Task: estimate the r²SCAN+rVV10 result for CrTe₂ (No. 194) (remark: not the ground state; doubtful).
Answer: volume 24.7 Å³ per atom

Task: estimate the r²SCAN50 result for Ni₂Rb₃CsO₄ (No. 38).
Answer: volume 23.3 Å³ per atom

Task: estimate the PET-OMat-S+D3(BJ) (machine-learned potential) result for Be₂KCsBr₆ (No. 8).
Answer: volume 30.7 Å³ per atom

Q: What does DFT-r2SCAN give for BaCaPdGa (R3m)?
A: The volume is 33.3 Å³ per atom.